Simulation summary

tetragonal LuBiTi₂O₆ [P4/mmm], under 4 GPa by DFT (LDA) => change in volume -1.900 %
tetragonal GeSn₄S₂Te₃ [I4mm], under 1.5 GPa by DFT-r2SCAN => change in volume -3.800 %
trigonal Ti₂V₃MoN₆ [P3m1], under 10 GPa by DFT-PBE => change in volume -3.030 %
rhombohedral B₆N₅As [R32], under 3 GPa by rev-vdW-DF2 => change in volume -6.743 %
trigonal HfTaMoC₃ [P-3m1], under 20 GPa by DFT-r2SCAN => change in volume -5.594 %
rhombohedral Zr₃Mo₂N₅ [R-3m], under 6 GPa by DFT-PBEsol => change in volume -1.902 %
rhombohedral Mn₂PBr [R3m], under 3 GPa by rev-vdW-DF2 => change in volume -7.484 %
rhombohedral ordered ZnS₀.₅Se₀.₅ [R3m], under 2 GPa by DFT-PBEsol => change in volume -2.570 %